Simulation summary

hP12-WB2 in P63/mmc | optB86b-vdW | isotropic shear modulus 222 GPa | isotropic Young's modulus 543 GPa | isotropic Poisson's ratio 0.222 | elastic constant C11 595 GPa | elastic constant C12 149 GPa | elastic constant C13 194 GPa
cubic Laves phase yttrium dialuminide | HSE06+D3 | isotropic shear modulus 77.6 GPa | isotropic Young's modulus 182 GPa | isotropic Poisson's ratio 0.173 | elastic constant C11 210 GPa | elastic constant C12 34.3 GPa | elastic constant C13 34.3 GPa; vs measured: C11 = 171 GPa